DFT results

Within r2SCAN+rVV10, the reaction phenol → OPh* + H* (by O-H scission, opening one of the surface's Si-O bonds) on methylated amorphous SiO2 as a model for SiOCH, with 2.8 Si–CH3 nm⁻² and 1.4 OH nm⁻² (1.45 nm² supercell) (remark: one patch of a glass that a learned potential made; the slab may have a lower form) is found to have a Bader charge of the reacting Si atom at the transition state of 3.35 e and a Bader charge of the reacting H atom at the transition state of 0.64 e.
The reaction AcOH → OAc* + H* (by O-H scission, opening one of the surface's Si-N bonds; AcOH = acetic acid) on β-Si3N4(0001) surface with OH and NH densities of 6.0 and 6.0 nm⁻², respectively (1.50 nm² supercell) was studied in r2SCAN+rVV10 (remark: the slab has a lower form), where its Bader charge of the reacting Si atom at the transition state equals 3.20 e, its Bader charge of the reacting N atom at the transition state equals -2.01 e, its Bader charge of the reacting O atom at the transition state equals -1.32 e and its Bader charge of the reacting H atom at the transition state equals 0.43 e.
Within r2SCAN+rVV10, the reaction SiH4(g) → SiH3* + H* (dissociative adsorption) at two neighbouring top atoms (bare C and bare C) on otherwise H-covered 4H-SiC(000-1) (0.98 nm² cell) (remark: its electronic state is in doubt) is found to have a Bader charge of the reacting Si atom at the transition state of 2.63 e and a Bader charge of the reacting H atom at the transition state of -0.56 e.
The reaction Si(OH)(OtBu)3 → Si(OH)(OtBu)2* + OtBu* (Si(OH)(OtBu)3 = tris(tert-butoxy)(hydroxy)silane) on bare Ru(0001) slab (1.01 nm² supercell) was studied in r2SCAN+rVV10 (remark: crowded by its periodic images), where its Bader charge of the reacting Si atom at the transition state equals 2.51 e and its Bader charge of the reacting O atom at the transition state equals -1.18 e.